Simulation summary

When B3PAsSb (P3m1) is calculated with PET-OMat-S (machine-learned potential), the lowest Γ-point phonon frequency excluding acoustic modes (imaginary reported as negative) is 102.8 1/cm.
When KLaSn2O6 (P4/mmm) (under 2.5 GPa pressure) is calculated with DFT (PBE), the cell parameter a is 4.071 angstrom, the c is 8.217 angstrom, the crystallographic density Dx is 6.237 g/cm3, the mean nearest-neighbour distance is 2.197 angstrom, the shortest bond length from O to its first coordination sphere is 2.020 angstrom and the longest O–neighbour distance in the first coordination sphere is 2.089 angstrom.
When TlBiSe2 (R-3m) ((0001) biaxial strain, ε = +2%) is calculated with r²SCAN+rVV10, the calculated E_gap is 0.25 eV.
When ordered HfSe1.75Te0.25 (Pm) ((001) biaxial strain, ε = +2%) is calculated with PBE+D3(BJ), the calculated E_gap is 0.00 eV.
We ran PBEsol+D3(BJ) on CdHg3Br8 (P-42m) and found that its hole effective mass (harmonic mean over directions) is 0.722 m_e.
We ran CHGNet 0.3.0 (machine-learned potential) on BiPd (P63/mmc) (+2.4% uniaxial strain along [1-100]) and found that its strain energy is 0.298 meV atom⁻¹ and its uniaxial stress (tension positive) is 0.182 GPa.
We ran DFT (PBE) on Hf2IrAgSn2 (R3m) (-0.8% [1-100] uniaxial strain) (remark: doubtful) and found that its effective mass of electrons is 0.43 m_e.
We ran DFT-LDA on ordered Sn0.5Si0.25Ge0.25O2 (Immm) and found that its effective mass of electrons is 0.21 m_e.
We ran DFT (PBEsol) on Cr2PAs (P-6m2) (at 3 GPa) and found that its DOS within ~0.2 eV of EF is 0.708 states/eV per atom, its electron spin polarization in an energy window around EF is 21.78 % and its maximum atom-resolved spin moment is 1.949 Bohr magnetons.
We ran DFT (PBE) on KCuH3 (Pm-3m) and found that its incompressibility is 55 GPa.
When SiC7 (P-43m) (+2.4% equibiaxial strain in (001), other strain components zero) is calculated with GFN1-xTB (tight binding), the lowest Γ-point phonon frequency excluding acoustic modes (imaginary reported as negative) is 485.4 1/cm.
We ran PET-OMat-S (machine-learned potential) on LuAgS2 (I4_1/amd) (+1.6% equibiaxial strain in (100), other strain components zero) and found that its lowest Γ-point phonon frequency excluding acoustic modes (imaginary reported as negative) is 11.69 1/cm.
We ran PET-MAD-S 1.6+D3(BJ) (machine-learned potential) on a sheet of BiNbS2Se2 (+4.5% biaxial strain in its plane) and found that its strain energy is 32.64 meV atom⁻¹ and its avg. in-plane σ2D (tension > 0) is 2.378 N/m.
When HfWTi2Si4 (Pm) (+0.8% uniaxial strain along [100]) is calculated with DFT (PBEsol), the cell parameter a is 5.038 angstrom, the lattice parameter b is 3.696 angstrom, the c is 6.436 angstrom, the crystallographic density Dx is 7.905 g/cm3, the mean nearest-neighbour distance is 2.490 angstrom and the shortest bond length from Si to its first coordination sphere is 2.401 angstrom.
We ran DFT (PBE) on Ba2Bi (I4/mmm) (+2% equibiaxial strain in (001), other strain components zero) and found that its DOS within ~0.2 eV of EF is 0.581 states/eV per atom, its strain energy is 4.589 meV atom⁻¹ and its half-trace of the in-plane stress tensor (compression negative) is 0.809 GPa.
When ordered In0.5Ga0.5AlO3 (R3) ((10-10) biaxial strain, ε = -1%) is calculated with PBE+D3(BJ) (remark: doubtful), the hole effective mass (harmonic mean over directions) is 1.894 m_e.